Formula, Space group, Case, Method, Result, expt.
Rb4TiO4, I-4, -, DFT-HSE06, theoretical minimum direct band gap 3.72 eV, -
NaSn2F5, Ccce, start: r²SCAN, G0W0@r²SCAN, G0W0-corrected r2SCAN minimum direct band gap 5.82 eV; lowest direct bandgap relative to the fundamental bandgap (one-shot GW from r2SCAN) 0.04 eV, -
LiNbO3-type ZnSnO3, R3c, -, r²SCAN+rVV10, ΔH_f -1.81 eV atom⁻¹, -
1T-RhTe2, P-3m1, -, r²SCAN+rVV10, crystallographic density D_x 8.26 g/cc; formation energy with respect to competing phases 37 meV atom⁻¹; crystal binding energy relative to isolated atoms 4.05 eV atom⁻¹; Fermi-level density of states 0.53 per eV per atom, density 8.26 g/cm³ (X-ray density)
Li2CdF4, Cmmm, -, DFT-r2SCAN, optical dielectric constant 2.13; lowest zone-centre optical mode frequency 74 1/cm; highest zone-centre vibrational frequency including the LO shift 618 1/cm, -
TaP, P-6m2, -, DFT-r2SCAN, ΔH_f -1.02 eV atom⁻¹, -
Li2GeI4, Fmm2, -, DFT-r2SCAN, maximum longitudinal piezoelectric constant e_33 0.69 C/m²; maximum longitudinal piezoelectric coefficient d_33 28.4 pC/N; maximum longitudinal piezoelectric voltage coefficient 133.1 mV m/N; maximum shear-mode piezoelectric charge coefficient 60.5 pC/N; hydrostatic charge constant (d_h) 19.4 pC/N; max. k_t² 7.6 %, -
SrCa2MgSn2, Pmm2, -, DFT-r2SCAN, magnetic moment 0.00 μB per atom, -